DFT results

We ran PBEsol on W5TiAl2 in P-4m2 and found that its density of states within about 0.2 eV of the Fermi level is 0.480 states/eV per atom, its shear modulus (Hill average) is 130.5 GPa, its Young's modulus (Hill average) is 331.8 GPa, its elastic constant C11 is 488.4 GPa, its elastic constant C12 is 117.1 GPa and its elastic constant C13 is 127.0 GPa.

We ran AM05 on tetragonal Pb$_4$CGe$_3$ in P$\bar{4}$m2 and found that its density of states within about 0.2 eV of the Fermi level is 0.255 states/eV per atom.